We ran DFT-PBEsol on YPd6Zn5 (space group Cmmm) and found that its compression modulus is 147 GPa.
When BaSr4O5 (space group C2/m) is calculated with MACE-MPA-0 (machine-learned potential), the compression modulus is 80 GPa.
We ran DFT-PBEsol on Ta10Ge7 (space group P-31m) and found that its compression modulus is 206 GPa.
We ran PET-MAD-S 1.6 (machine-learned potential) on La5TlSe2S2 (space group Cm) and found that its compression modulus is 77 GPa.
When CsRb3Au4O4 (space group Imm2) is calculated with DFT-HSE06, the compression modulus is 26 GPa.
When Cs2AgAuCl2Br4 (space group I4/mmm) is calculated with PET-OMat-S+D3(BJ) (machine-learned potential), the compression modulus is 16 GPa.
When HfSn3S4Se4 (space group Cm) is calculated with rVV10, the compression modulus is 34 GPa.
When V5Au (space group P2/m) is calculated with PET-OMAD-S (machine-learned potential), the compression modulus is 189 GPa.